Computed values

We ran r2SCAN on Ti5NbRu6(0 0 1) surface [Immm, No. 71] (19.5 Å slab) and found that its N(E) within ~0.2 eV of EF is 0.489 states/eV per atom. We ran PBEsol on RuRh2(0 0 1) surface [I4/mmm, No. 139] (11.3 Å slab) and found that its N(E) within ~0.2 eV of EF is 1.130 states/eV per atom. When Hf2NbC3(10-10) surface [P-3m1, No. 164] (5.6 Å slab) is calculated with r2SCAN+SOC (remark: doubtful: the average over energy may be far from the value at the Fermi level itself, and can even change the other way), the N(E) within ~0.2 eV of EF is 0.304 states/eV per atom. We ran WC on a thin (10-10)-oriented layer of RuB (thickness ~12 Å, Ga replacing the outermost B atoms) and found that its N(E) within ~0.2 eV of EF is 0.481 states/eV per atom.